Simulation summary

alpha-quartz GeO2 (P3121), F on O's site next to a vacancy of O, charge 0, spin 1/2, about C1 symmetry, nucleus: Ge with 3 O at 1.78 to 1.79 Å, with the most spin by r2SCAN on HSE06 geometries (remark: this charge is never the stable one) → e²qQ/h of ⁷³Ge 25.9 MHz, ∫(ρ↑ − ρ↓) dV over the atom's Voronoi cell 0.308 electrons